BC3Ga4V8 [R3m, No. 160], -0.8% (0001) biaxial strain / DFT-PBEsol / density of states N(E) averaged over approximately EF ± 0.4 eV 0.506 states/eV per atom / E_strained − E_unstrained 1.798 meV/atom / mean in-plane stress σ∥ (positive = tensile) -2.841 GPa
FeOPdTe [Pmmn, No. 59], ferromagnetic alignment / PBEsol+SOC / total magnetic moment per atom 0.77 μ_B/atom